DFT results

a-Si3N4 with an areal density of 4.3 per nm² for NH2 and 4.3 per nm² for NH, tetraisopropoxohafnium adsorbed on a full inhibitor layer of acetic acid (bound by AcOH + NH2* → C2H3O2* + NH3; 4.3 per nm²), less one molecule per cell,, in-plane cell area 1.16 nm² by transition-state theory on rev-vdW-DF2//r²SCAN+rVV10 (remark: not checked against measurements; crowded by its periodic images; one patch of a glass that a learned potential made; the slab has a lower form; with estimated vibrations) → Arrhenius activation energy for molecular desorption (250 °C) 1.10 eV, log10(k_des/s⁻¹) for molecular desorption at 150 °C 10.2, log10(k_des/s⁻¹) for molecular desorption at 250 °C 12.7
OH-terminated amorphous Al2O3 (7.2 OH nm⁻²), acetone adsorbed, in-plane cell area 1.11 nm² by transition-state theory on optB88-vdW//r²SCAN+rVV10 (remark: not checked against measurements; includes a surface proton's move; one patch of a glass that a learned potential made; the slab has a lower form) → Arrhenius activation energy for molecular desorption (250 °C) 1.03 eV, log10(k_des/s⁻¹) for molecular desorption at 150 °C 5.7, log10(k_des/s⁻¹) for molecular desorption at 250 °C 8.0, log10(k_des/s⁻¹) for molecular desorption at 350 °C 9.6, log10(k_des/s⁻¹) for molecular desorption at 450 °C 10.7